Computed values

We ran PET-OMat-S (machine-learned potential) on LaPt5Al2 in I4/mmm and found that its elastic constant C44 is 49.36 GPa, its Poisson's ratio ν_H in the Hill approximation is 0.354, its longitudinal acoustic velocity (polycrystalline average) is 3.870 km/s, its aggregate shear-wave velocity V_S is 1.841 km/s and its Debye temperature from elastic constants is 240.2 K.
When V4GeTe8 in F-43m is calculated with PBEsol, the elastic constant C44 is 36.63 GPa, the maximum site-projected spin moment is 1.078 μB, the Poisson's ratio ν_H in the Hill approximation is 0.248, the longitudinal acoustic velocity (polycrystalline average) is 3.896 km/s, the aggregate shear-wave velocity V_S is 2.256 km/s and the Debye temperature from elastic constants is 257.5 K.
We ran MACE-MPA-0 (machine-learned potential) on ordered InP0.5Sb0.5 in I-42d and found that its elastic constant C44 is 27.62 GPa, its highest zone-center phonon frequency of the computed cell is 298.5 cm⁻¹, its Poisson's ratio ν_H in the Hill approximation is 0.324, its Vickers hardness H_V from an empirical formula is 2.927 GPa, its longitudinal acoustic velocity (polycrystalline average) is 3.800 km/s and its aggregate shear-wave velocity V_S is 1.938 km/s.
We ran rVV10 on ZnIn2Se4 in R3m and found that its elastic constant C44 is 8.01 GPa and its Poisson's ratio ν_H in the Hill approximation is 0.344.